Simulation summary

- InP2O4Br (P4/mmm, No. 123): LDA lowest zone-center optical phonon frequency (negative if imaginary) -381.9 cm⁻¹
- hexagonal HfB2, uniaxial [1-100] strain of +2%, laterally clamped: r2SCAN lowest zone-center optical phonon frequency (negative if imaginary) 427.9 cm⁻¹
- CuTaGe (I4/mmm, No. 139): PET-OMat-S (machine-learned potential) lowest zone-center optical phonon frequency (negative if imaginary) 76.04 cm⁻¹
- Ba2CN2BrI (Cm, No. 8), at p = 3 GPa: PBEsol lowest zone-center optical phonon frequency (negative if imaginary) 60.07 cm⁻¹, average ε_∞ 3.930, directionally averaged long-wavelength refractive index 1.982